Simulation summary

Formula, System, Theory, Remark, "Highest occupied level relative to that of the polar Pca2_1 phase, aligned at the anions [eV]", ΔE_CBM vs polar Pca21 phase (anion alignment) [eV]
t-phase Hf₀.₇₅Zr₀.₂₅O₂ (P42/nmc) with 6.25% Ba (cation-site basis) and 3.12% compensating O vacancies (O-site basis), "no applied stress, one SQS realization with cell contents Hf₂₃Zr₇Ba₂O₆₂", HSE06 on r2SCAN+rVV10 geometries, "not checked against measurements; the tetragonal cell is distorted, and is tetragonal only on average", -0.08, 0.23